Sr<sub>4</sub>Hf<sub>2</sub>ZrTiO<sub>12</sub> (No. 83) was studied in PBEsol+U (remark: doubtful: it includes the strain energy of another functional's geometry), where its mixing enthalpy with respect to P4/mbm Sr<sub>2</sub>HfTiO<sub>6</sub> and P4/mbm Sr<sub>2</sub>HfZrO<sub>6</sub> equals 3.664 meV per atom.